Simulation summary

Crystal, Case, Theory, Mean distance from F to 3 Zn neighbours (for the defect's F) [Å]
B4 zinc oxide, "complex of F replacing O and an O vacancy defect, Cs-symmetric defect, net charge +1", HSE06 at r2SCAN's lattice, 2.141